Computed values

formula & symmetry & case & functional & remark & result \\
\hline
W4As3Te2Br3 & #6 & - & r2SCAN+rVV10 & doubtful: it includes the strain energy of another functional's geometry & ΔH_f 0.0 eV atom⁻¹ \\
zinc aluminum selenide & #227 & - & DFT (PBE) & - & lowest ω_opt(Γ) (< 0 if imaginary) 88.06 cm^-1 \\
YSc3InN5 & Cm & +3.6% uniaxial strain along [010] & PET-OMat-S+D3(BJ) (machine-learned potential) & - & atomic volume 12 Å3/atom \\
In2SbAs & I212121 & - & PBE0 & doubtful: it includes the strain energy of another functional's geometry & E_rel (reference: P-4m2 ordering, 33% unlike pairs) -7.316 meV atom⁻¹ \\